Simulation summary

WSi$_2$ (I4/mmm, no. 139), substitutional copper on the tungsten site by r2SCAN (remark: not checked against measurements) -> ΔE$_f$ relative to the most stable Cu site (W-rich limit set by E$_f$ = 0 for a native defect) 5.89 eV, ΔE$_f$ relative to the most stable Cu site (Si-rich limit set by E$_f$ = 0 for a native defect) 0.00 eV, ΔE$_f$ relative to the most stable Cu site (midpoint chemical potentials) 1.76 eV